Computed values

formula	system	functional	remark	result
Sb-doped Ge (Fd-3m, 3.4×10²⁰ cm⁻³, 0.781 at.% substitutional Sb)	periodic charge-neutral doping, pristine r2SCAN lattice constants, SOC not included, using the L-valley conduction band edge	TASK on r2SCAN geometries	not checked against measurements	Γ-valley energy relative to the conduction band minimum in the undoped host -0.077 eV; doping-induced change in the conduction valley offset E_Γ − E_c 0.014 eV; E_c(0.81 ΓX) − E_CBM in the undoped host 0.439 eV; doped-minus-undoped energy of the conduction valley at fraction 0.81 along Γ–X, each referenced to its own band edge -0.013 eV
As-doped Ge (Fd-3m, 8.1×10²⁰ cm⁻³, 1.85 at.% substitutional As)	periodic charge-neutral doping, pristine r2SCAN lattice constants, SOC not included, using the L-valley conduction band edge	TASK on r2SCAN geometries	not checked against measurements	Γ-valley energy relative to the conduction band minimum in the undoped host -0.077 eV; E_c(0.81 ΓX) − E_CBM in the undoped host 0.439 eV; doped-minus-undoped energy of the conduction valley at fraction 0.81 along Γ–X, each referenced to its own band edge 0.065 eV
germanium (space group Fd-3m) with a substitutional silicon concentration of 1.4×10²¹ atoms/cm³ (3.12 at.%)	periodic charge-neutral doping, pristine r2SCAN lattice constants, SOC not included, using the L-valley conduction band edge	HSE06 on r2SCAN geometries	not checked against measurements	Γ-valley energy relative to the conduction band minimum in the undoped host -0.047 eV; doping-induced change in the conduction valley offset E_Γ − E_c 0.035 eV; E_c(0.81 ΓX) − E_CBM in the undoped host 0.323 eV; doped-minus-undoped energy of the conduction valley at fraction 0.81 along Γ–X, each referenced to its own band edge -0.024 eV
P-doped Ge (Fd-3m, 6.8×10²⁰ cm⁻³, 1.56 at.% substitutional P)	periodic charge-neutral doping, pristine r2SCAN lattice constants, SOC not included, using the L-valley conduction band edge	LAK on r2SCAN geometries	not checked against measurements	Γ-valley energy relative to the conduction band minimum in the undoped host 0.032 eV; doping-induced change in the conduction valley offset E_Γ − E_c -0.024 eV; E_c(0.81 ΓX) − E_CBM in the undoped host 0.301 eV; doped-minus-undoped energy of the conduction valley at fraction 0.81 along Γ–X, each referenced to its own band edge 0.009 eV
B-doped Ge (Fd-3m, 6.8×10²⁰ cm⁻³, 1.56 at.% substitutional B)	periodic charge-neutral doping, pristine r2SCAN lattice constants, SOC not included, using the L-valley conduction band edge	HSE06 on r2SCAN geometries	not checked against measurements	Γ-valley energy relative to the conduction band minimum in the undoped host -0.042 eV; doping-induced change in the conduction valley offset E_Γ − E_c -0.005 eV; E_c(0.81 ΓX) − E_CBM in the undoped host 0.322 eV; doped-minus-undoped energy of the conduction valley at fraction 0.81 along Γ–X, each referenced to its own band edge 0.013 eV
germanium (space group Fd-3m) with a substitutional tellurium concentration of 1.4×10²¹ atoms/cm³ (3.12 at.%)	periodic charge-neutral doping, pristine r2SCAN lattice constants, SOC not included, using the L-valley conduction band edge	TASK on r2SCAN geometries	not checked against measurements	Γ-valley energy relative to the conduction band minimum in the undoped host -0.077 eV; doping-induced change in the conduction valley offset E_Γ − E_c -0.013 eV; E_c(0.81 ΓX) − E_CBM in the undoped host 0.439 eV; doped-minus-undoped energy of the conduction valley at fraction 0.81 along Γ–X, each referenced to its own band edge -0.176 eV
Ge (Fd-3m) with Tl on 1.56% of the Ge sites (6.8×10²⁰ cm⁻³)	periodic array of neutral dopants, at the undoped r2SCAN lattice, no spin-orbit coupling, conduction band edge taken at L	LAK on r2SCAN geometries	not checked against measurements	Γ-valley energy relative to the conduction band minimum in the undoped host 0.032 eV; doping-induced change in the conduction valley offset E_Γ − E_c -0.005 eV; E_c(0.81 ΓX) − E_CBM in the undoped host 0.301 eV; doped-minus-undoped energy of the conduction valley at fraction 0.81 along Γ–X, each referenced to its own band edge 0.001 eV
C-doped Ge (Fd-3m, 6.8×10²⁰ cm⁻³, 1.56 at.% substitutional C)	periodic charge-neutral doping, pristine r2SCAN lattice constants, SOC not included, using the L-valley conduction band edge	LAK on r2SCAN geometries	not checked against measurements	Γ-valley energy relative to the conduction band minimum in the undoped host 0.032 eV; E_c(0.81 ΓX) − E_CBM in the undoped host 0.301 eV; doped-minus-undoped energy of the conduction valley at fraction 0.81 along Γ–X, each referenced to its own band edge 0.030 eV
Ga-doped Ge (Fd-3m, 6.8×10²⁰ cm⁻³, 1.56 at.% substitutional Ga)	periodic charge-neutral doping, pristine r2SCAN lattice constants, SOC not included, using the L-valley conduction band edge	HSE06 on r2SCAN geometries	not checked against measurements	Γ-valley energy relative to the conduction band minimum in the undoped host -0.043 eV; doping-induced change in the conduction valley offset E_Γ − E_c 0.020 eV; E_c(0.81 ΓX) − E_CBM in the undoped host 0.323 eV; doped-minus-undoped energy of the conduction valley at fraction 0.81 along Γ–X, each referenced to its own band edge -0.010 eV
P-doped Ge (Fd-3m, 3.4×10²⁰ cm⁻³, 0.781 at.% substitutional P)	periodic charge-neutral doping, pristine r2SCAN lattice constants, SOC not included, using the L-valley conduction band edge	TASK on r2SCAN geometries	not checked against measurements	Γ-valley energy relative to the conduction band minimum in the undoped host -0.077 eV; doping-induced change in the conduction valley offset E_Γ − E_c -0.011 eV; E_c(0.81 ΓX) − E_CBM in the undoped host 0.439 eV; doped-minus-undoped energy of the conduction valley at fraction 0.81 along Γ–X, each referenced to its own band edge -0.006 eV
germanium (space group Fd-3m) with a substitutional carbon concentration of 1.4×10²¹ atoms/cm³ (3.12 at.%)	periodic charge-neutral doping, pristine r2SCAN lattice constants, SOC not included, using the L-valley conduction band edge	HSE06 on r2SCAN geometries	not checked against measurements	Γ-valley energy relative to the conduction band minimum in the undoped host -0.047 eV; doping-induced change in the conduction valley offset E_Γ − E_c -0.374 eV; E_c(0.81 ΓX) − E_CBM in the undoped host 0.323 eV; doped-minus-undoped energy of the conduction valley at fraction 0.81 along Γ–X, each referenced to its own band edge 0.118 eV
P-doped Ge (Fd-3m, 2.0×10²⁰ cm⁻³, 0.463 at.% substitutional P)	periodic charge-neutral doping, pristine r2SCAN lattice constants, SOC not included, using the L-valley conduction band edge	TASK on r2SCAN geometries	not checked against measurements	Γ-valley energy relative to the conduction band minimum in the undoped host -0.077 eV; doping-induced change in the conduction valley offset E_Γ − E_c -0.028 eV; E_c(0.81 ΓX) − E_CBM in the undoped host 0.439 eV; doped-minus-undoped energy of the conduction valley at fraction 0.81 along Γ–X, each referenced to its own band edge -0.005 eV
Ge (Fd-3m) with B on 3.12% of the Ge sites (1.4×10²¹ cm⁻³)	periodic array of neutral dopants, at the undoped r2SCAN lattice, no spin-orbit coupling, conduction band edge taken at L	HSE06 on r2SCAN geometries	not checked against measurements	Γ-valley energy relative to the conduction band minimum in the undoped host -0.047 eV; doping-induced change in the conduction valley offset E_Γ − E_c -0.007 eV; E_c(0.81 ΓX) − E_CBM in the undoped host 0.323 eV; doped-minus-undoped energy of the conduction valley at fraction 0.81 along Γ–X, each referenced to its own band edge 0.024 eV
Ge (Fd-3m) with B on 0.463% of the Ge sites (2.0×10²⁰ cm⁻³)	periodic array of neutral dopants, at the undoped r2SCAN lattice, no spin-orbit coupling, conduction band edge taken at L	DFT-r2SCAN	not checked against measurements	Γ-valley energy relative to the conduction band minimum in the undoped host -0.062 eV; doping-induced change in the conduction valley offset E_Γ − E_c -0.002 eV; E_c(0.81 ΓX) − E_CBM in the undoped host 0.346 eV; doped-minus-undoped energy of the conduction valley at fraction 0.81 along Γ–X, each referenced to its own band edge 0.003 eV
N-doped Ge (Fd-3m, 2.0×10²⁰ cm⁻³, 0.463 at.% substitutional N)	periodic charge-neutral doping, pristine r2SCAN lattice constants, SOC not included, using the L-valley conduction band edge	DFT-r2SCAN	not checked against measurements	Γ-valley energy relative to the conduction band minimum in the undoped host -0.061 eV; E_c(0.81 ΓX) − E_CBM in the undoped host 0.346 eV; doped-minus-undoped energy of the conduction valley at fraction 0.81 along Γ–X, each referenced to its own band edge -0.040 eV
Sn-doped Ge (Fd-3m, 6.8×10²⁰ cm⁻³, 1.56 at.% substitutional Sn)	periodic charge-neutral doping, pristine r2SCAN lattice constants, SOC not included, using the L-valley conduction band edge	HSE06 on r2SCAN geometries	not checked against measurements	Γ-valley energy relative to the conduction band minimum in the undoped host -0.042 eV; doping-induced change in the conduction valley offset E_Γ − E_c 0.015 eV; E_c(0.81 ΓX) − E_CBM in the undoped host 0.322 eV; doped-minus-undoped energy of the conduction valley at fraction 0.81 along Γ–X, each referenced to its own band edge -0.019 eV
Ge (Fd-3m) with Al on 3.12% of the Ge sites (1.4×10²¹ cm⁻³)	periodic array of neutral dopants, at the undoped r2SCAN lattice, no spin-orbit coupling, conduction band edge taken at L	HSE06 on r2SCAN geometries	not checked against measurements	Γ-valley energy relative to the conduction band minimum in the undoped host -0.047 eV; doping-induced change in the conduction valley offset E_Γ − E_c 0.053 eV; E_c(0.81 ΓX) − E_CBM in the undoped host 0.323 eV; doped-minus-undoped energy of the conduction valley at fraction 0.81 along Γ–X, each referenced to its own band edge -0.056 eV
Te-doped Ge (Fd-3m, 3.4×10²⁰ cm⁻³, 0.781 at.% substitutional Te)	periodic charge-neutral doping, pristine r2SCAN lattice constants, SOC not included, using the L-valley conduction band edge	HSE06 on r2SCAN geometries	not checked against measurements; dopant states pin the Fermi level, so the carrier count is an estimate	Γ-valley energy relative to the conduction band minimum in the undoped host -0.041 eV; doping-induced change in the conduction valley offset E_Γ − E_c 0.027 eV; E_c(0.81 ΓX) − E_CBM in the undoped host 0.322 eV; doped-minus-undoped energy of the conduction valley at fraction 0.81 along Γ–X, each referenced to its own band edge -0.051 eV